Computed values

Compound  Symmetry  Theory  Remark  Result
Ir2HfLa  P4/mmm  r²SCAN  -  lowest ω_opt(Γ) (< 0 if imaginary) 69.26 cm⁻¹; phonon-limited in-plane resistivity ρ_ab at room temperature 39.01 uOhm cm; phonon resistivity ρ_ph parallel to c at room temperature 41.03 uOhm cm; λ_ep 0.994; electron mean free path at room temperature 3.908 nm
PdTi  P4/nmm  AM05  doubtful  Fermi-surface average of v_F 2.236 10⁵ m/s